DFT results

A Si atom (in a molecule with no bond to the surface; bonded to 3 O and C) of intact adsorbed (3-aminopropyl)triethoxysilane on NH₂/NH-terminated β-Si₃N₄(0001) with 6.0 NH₂ nm⁻² and 6.0 NH nm⁻² (adsorbate coverage of 0.67 per nm²) was studied in r²SCAN ΔSCF on r²SCAN+rVV10 geometries (remark: its lab check passed, but had no case like this), where its core-level Si 2p3/2 binding energy (from the vacuum level of the adsorbate-free surface, calibrated to one measured line) equals 106.26 eV, its core-level Si 2p3/2 binding-energy shift (relative to the substrate's own line) equals 1.59 eV, its initial-state part of the Si 2p3/2 shift (relative to the substrate's own line) equals 0.80 eV and its final-state (screening) part of the Si 2p3/2 shift (relative to the substrate's own line) equals 0.79 eV.